{"formula": "w-aluminum nitride", "case": "Ga-vacancy pair (GaAl–VN), charge +2, spin 1/2, about Cs symmetry, nucleus: Al with 4 N at 1.87 to 1.92 Å, 6.35 Å from the atom with the most spin, mean of 2 alike", "xc": "HSE", "remark": "the sign means little, as η is near 1", "e²qQ/h of ²⁷Al [MHz]": 3.30, "η_EFG": 0.98}